Within HSE06 on r²SCAN geometries, an O atom (bonded to 1 In and 2 Ga at 1.80 to 2.18 Å) in amorphous InGaO_x (In/Ga = 1/5) (defect-free, quenched sample 6) (remark: such values missed their lab check; a learned potential made the glass) is found to have a ¹⁷O quadrupolar coupling constant C_Q of 5.45 MHz.
An O atom (bonded to 4 Zn at 1.98 to 2.10 Å) in amorphous In-Ga-Zn oxide (In:Ga:Zn = 2:1:3) (defect-free, quenched sample 4) was studied in DFT (r2SCAN) (remark: such values missed their lab check; a learned potential made the glass), where its ¹⁷O quadrupolar coupling constant C_Q equals -3.29 MHz and its quadrupolar asymmetry equals 0.49.
An O atom (bonded to 1 In, 1 Ga and 1 Zn; 2.70 Å from the defect) at interstitial H (charge -1; as H on metal; nearest metals Zn at 1.8 Å, In at 1.9 Å, Ga at 2.9 Å, Zn at 2.9 Å and In at 3.1 Å) in amorphous mixed oxide of indium, gallium and zinc in the atomic proportions 1:4:1 was studied in DFT (r2SCAN) (remark: such values missed their lab check; a learned potential made the glass; usually not the lowest form at this charge), where its ¹⁷O quadrupolar coupling constant C_Q equals 4.55 MHz and its quadrupolar asymmetry equals 0.67.
An O atom (bonded to 4 In; 3.58 Å from the defect) at an O vacancy with one H 3.3 Å away (charge -1; as H on metal; the missing O was bonded to 2 Ga and 1 Zn; the metals nearest to the vacant site are Ga at 1.6 Å, In at 2.0 Å, Ga at 2.2 Å, Zn at 3.3 Å and In at 3.7 Å) in amorphous mixed oxide of indium, gallium and zinc in the atomic proportions 10:1:1 was studied in DFT (r2SCAN) (remark: such values missed their lab check; a learned potential made the glass; it may ionize in a larger cell; metals trap two of the electrons, and in HSE06 such forms are almost never as stable as charge +1; includes a lasting rearrangement of the glass), where its ¹⁷O quadrupolar coupling constant C_Q equals -1.89 MHz and its quadrupolar asymmetry equals 0.64.
Within LAK on r²SCAN geometries, an O atom (bonded to 3 In and 1 Zn; 2.69 Å from the defect) at interstitial H (charge -1; as H on metal; nearest metals Zn at 1.7 Å, In at 1.9 Å, In at 2.7 Å, In at 3.3 Å and Ga at 3.3 Å) in amorphous mixed oxide of indium, gallium and zinc in the atomic proportions 5:1:3 (remark: such values missed their lab check; a learned potential made the glass; usually not the lowest form at this charge) is found to have a ¹⁷O quadrupolar coupling constant C_Q of 2.33 MHz.
An O atom (bonded to 3 In and 1 Ga at 1.91 to 2.27 Å) in amorphous InGaO_x (In/Ga = 2/1) (defect-free, quenched sample 5) was studied in DFT (r2SCAN) (remark: such values missed their lab check; a learned potential made the glass), where its ¹⁷O quadrupolar coupling constant C_Q equals -1.72 MHz and its quadrupolar asymmetry equals 0.14.
An O atom (bonded to 1 Ga and 2 Zn; 3.69 Å from the defect) at an O vacancy holding one H (charge +1; as H on metal; the missing O was bonded to 2 Ga and 1 Zn; nearest metals Ga at 1.6 Å, Zn at 1.9 Å, Ga at 2.1 Å, Zn at 3.4 Å and Zn at 3.7 Å) in amorphous Ga-Zn oxide (Ga:Zn = 2:1) was studied in DFT (r2SCAN) (remark: such values missed their lab check; a learned potential made the glass), where its ¹⁷O quadrupolar coupling constant C_Q equals 6.62 MHz and its quadrupolar asymmetry equals 0.58.
An O atom (bonded to 5 Zn; to 4 Zn without the defect; 3.57 Å from the defect) at interstitial H (charge -1; as a hydroxyl; nearest metals Zn at 2.0 Å, Zn at 2.3 Å, Zn at 2.5 Å, Zn at 2.5 Å and Zn at 2.8 Å) in amorphous InZnO_x (In/Zn = 1/5) was studied in DFT (r2SCAN) (remark: such values missed their lab check; a learned potential made the glass; it may ionize in a larger cell; metals trap two of the electrons, and in HSE06 such forms are almost never as stable as charge +1), where its ¹⁷O quadrupolar coupling constant C_Q equals 2.71 MHz and its quadrupolar asymmetry equals 0.74.
An O atom (bonded to 4 In at 2.14 to 2.22 Å) (the higher in coupling of 2 such) in amorphous InZnO_x (In/Zn = 5/1) (defect-free, quenched sample 3) was studied in DFT (r2SCAN) (remark: such values missed their lab check; a learned potential made the glass), where its ¹⁷O quadrupolar coupling constant C_Q equals 1.83 MHz and its quadrupolar asymmetry equals 0.16.
Within HSE06 on r²SCAN geometries, an O atom (bonded to 1 In and 2 Ga at 1.84 to 2.09 Å) in amorphous In-Ga oxide (In:Ga = 1:2) (defect-free, quenched sample 5) (remark: such values missed their lab check; a learned potential made the glass) is found to have a ¹⁷O quadrupolar coupling constant C_Q of 5.61 MHz.
Within HSE06 on r²SCAN geometries, an O atom (bonded to 4 In; 3.72 Å from the defect) at interstitial H (charge +1; as a hydroxyl; nearest metals Zn at 2.5 Å, In at 2.5 Å, Ga at 2.7 Å, In at 2.7 Å and In at 2.9 Å) in amorphous mixed oxide of indium, gallium and zinc in the atomic proportions 2:1:1 (remark: such values missed their lab check; a learned potential made the glass; includes a lasting rearrangement of the glass) is found to have a ¹⁷O quadrupolar coupling constant C_Q of -3.45 MHz.
Within LAK on r²SCAN geometries, an O atom (of a hydroxyl; neighbours Zn at 2.06 Å (which has 4 O), Ga at 2.07 Å (6 O), In at 2.50 Å (4 O); H at 0.971 Å; 0.97 Å from the defect) at interstitial H (charge -1; as a hydroxyl; nearest metals Ga at 2.4 Å, Zn at 2.5 Å, In at 2.6 Å, Zn at 2.8 Å and Zn at 2.8 Å) in amorphous mixed oxide of indium, gallium and zinc in the atomic proportions 1:3:2 (remark: such values missed their lab check; a learned potential made the glass; metals trap two of the electrons, and in HSE06 such forms are almost never as stable as charge +1) is found to have a ¹⁷O quadrupolar coupling constant C_Q of -6.57 MHz and a quadrupolar asymmetry of 0.51.
Within LAK on r²SCAN geometries, an O atom (bonded to 3 In; 3.58 Å from the defect) at an O vacancy holding one H (charge -1; as H on metal; the missing O was bonded to 2 In and 1 Ga; nearest metals In at 1.6 Å, Ga at 2.4 Å, In at 2.4 Å, Ga at 2.8 Å and Zn at 3.1 Å) in amorphous mixed oxide of indium, gallium and zinc in the atomic proportions 2:3:1 (remark: such values missed their lab check; a learned potential made the glass; metals trap two of the electrons, and in HSE06 such forms are almost never as stable as charge +1) is found to have a ¹⁷O quadrupolar coupling constant C_Q of 5.36 MHz.
Within LAK on r²SCAN geometries, an O atom (bonded to 3 In and 1 Ga; 2.75 Å from the defect) at interstitial H (charge -1; as H on metal; nearest metals In at 1.8 Å, Zn at 1.9 Å, Ga at 2.7 Å, Zn at 2.8 Å and In at 3.6 Å) in amorphous mixed oxide of indium, gallium and zinc in the atomic proportions 2:1:2 (remark: such values missed their lab check; a learned potential made the glass; usually not the lowest form at this charge; includes a lasting rearrangement of the glass) is found to have a ¹⁷O quadrupolar coupling constant C_Q of 3.23 MHz.
An O atom (bonded to 3 Ga; 2.59 Å from the defect) at interstitial H (charge -1; as H on metal; nearest metals Zn at 1.7 Å, Ga at 1.7 Å, Zn at 2.5 Å, Ga at 2.9 Å and Ga at 3.1 Å) in amorphous GaZnO_x (Ga/Zn = 5/1) was studied in DFT (r2SCAN) (remark: such values missed their lab check; a learned potential made the glass; usually not the lowest form at this charge), where its ¹⁷O quadrupolar coupling constant C_Q equals 4.58 MHz and its quadrupolar asymmetry equals 0.28.
An O atom (bonded to 2 Ga and 1 Zn; 3.26 Å from the defect) at interstitial H (charge -1; as H on metal; nearest metals Zn at 1.6 Å, Zn at 1.7 Å, Zn at 2.8 Å, Zn at 3.1 Å and Zn at 3.2 Å) in amorphous GaZnO_x (Ga/Zn = 1/5) was studied in DFT (r2SCAN) (remark: such values missed their lab check; a learned potential made the glass; usually not the lowest form at this charge; includes a lasting rearrangement of the glass; the sign means little, as η is near 1), where its ¹⁷O quadrupolar coupling constant C_Q equals 4.71 MHz and its quadrupolar asymmetry equals 0.91.
Within DFT (r2SCAN), an O atom (bonded to 3 Ga at 1.86 to 1.92 Å) in amorphous mixed oxide of indium, gallium and zinc in the atomic proportions 1:2:1 (defect-free, quenched sample 8) (remark: such values missed their lab check; a learned potential made the glass) is found to have a ¹⁷O quadrupolar coupling constant C_Q of 4.45 MHz and a quadrupolar asymmetry of 0.63.
An O atom (bonded to 1 In and 2 Zn at 1.90 to 2.07 Å) in amorphous In-Ga-Zn oxide (In:Ga:Zn = 4:1:1) (defect-free, quenched sample 6) was studied in DFT (r2SCAN) (remark: such values missed their lab check; a learned potential made the glass), where its ¹⁷O quadrupolar coupling constant C_Q equals 5.11 MHz and its quadrupolar asymmetry equals 0.20.
Within DFT (r2SCAN), an O atom (bonded to 2 In and 2 Zn; 3.98 Å from the defect) at interstitial H (charge -1; as H on metal; nearest metals In at 1.8 Å, Zn at 2.6 Å, In at 3.1 Å, Zn at 3.1 Å and Zn at 3.1 Å) in amorphous InZnO_x (In/Zn = 1/1) (remark: such values missed their lab check; a learned potential made the glass; usually not the lowest form at this charge) is found to have a ¹⁷O quadrupolar coupling constant C_Q of -3.33 MHz and a quadrupolar asymmetry of 0.27.
Within HSE06 on r²SCAN geometries, an O atom (bonded to 2 In and 2 Zn; 2.85 Å from the defect) at interstitial H (charge +1; as a hydroxyl; nearest metals Zn at 2.4 Å, Zn at 2.4 Å, In at 2.6 Å, Ga at 2.7 Å and In at 2.9 Å) in amorphous mixed oxide of indium, gallium and zinc in the atomic proportions 5:1:6 (remark: such values missed their lab check; a learned potential made the glass) is found to have a ¹⁷O quadrupolar coupling constant C_Q of 2.41 MHz.
Within HSE06 on r²SCAN geometries, an O atom (bonded to 1 Ga and 2 Zn; 3.91 Å from the defect) at an O vacancy (charge 0; the missing O was bonded to 1 Ga and 3 Zn; nearest metals Ga at 1.4 Å, Zn at 2.0 Å, Zn at 2.4 Å, Zn at 2.5 Å and Ga at 3.4 Å) in amorphous Ga-Zn oxide (Ga:Zn = 1:2) (remark: such values missed their lab check; a learned potential made the glass; includes a lasting rearrangement of the glass) is found to have a ¹⁷O quadrupolar coupling constant C_Q of 5.46 MHz.
Within DFT (r2SCAN), an O atom (bonded to 1 In and 3 Zn; 3.73 Å from the defect) at an O vacancy with one H 3.4 Å away (charge -1; as H on metal; the missing O was bonded to 4 Zn; the metals nearest to the vacant site are In at 1.8 Å, Zn at 1.9 Å, Zn at 1.9 Å, Zn at 2.7 Å and Zn at 3.1 Å) in amorphous In-Zn oxide (In:Zn = 1:3) (remark: such values missed their lab check; a learned potential made the glass; it may ionize in a larger cell; metals trap two of the electrons, and in HSE06 such forms are almost never as stable as charge +1) is found to have a ¹⁷O quadrupolar coupling constant C_Q of 2.52 MHz and a quadrupolar asymmetry of 0.58.
Within LAK on r²SCAN geometries, an O atom (bonded to 3 In and 1 Zn; 3.16 Å from the defect) at an O vacancy holding two H (charge 0; as two H on metals; the missing O was bonded to 2 In and 2 Zn; nearest metals In at 2.1 Å, Zn at 2.2 Å, Zn at 2.4 Å, In at 2.8 Å and Zn at 3.0 Å) in amorphous InZnO_x (In/Zn = 1/2) (remark: such values missed their lab check; a learned potential made the glass; includes a lasting rearrangement of the glass; the sign means little, as η is near 1) is found to have a ¹⁷O quadrupolar coupling constant C_Q of 2.05 MHz.
An O atom (bonded to 3 In at 2.07 to 2.11 Å) in amorphous mixed oxide of indium, gallium and zinc in the atomic proportions 3:1:1 (defect-free, quenched sample 8) was studied in DFT (r2SCAN) (remark: such values missed their lab check; a learned potential made the glass), where its ¹⁷O quadrupolar coupling constant C_Q equals 4.37 MHz and its quadrupolar asymmetry equals 0.25.